r2SCAN+rVV10 run on clean (111) surface of copper, surface Cu atom (bonded to 9 Cu, and to 2 C of the adsorbate; 0.2 Å above the adsorbate-free surface's top heavy atom) beside the adsorbed product of the step C5H5* → C5H4* + H* (earlier: Cp is adsorbed alone), surface coverage 1.14 nm⁻² (remark: the product may have lower forms) finished: d_min(Cu–Cu) = 2.49 Å, length of the longest copper–copper bond = 2.67 Å, min. Cu-C bond length (C in adsorbate) = 2.31 Å, maximum Cu–C bond distance to the adsorbate = 2.46 Å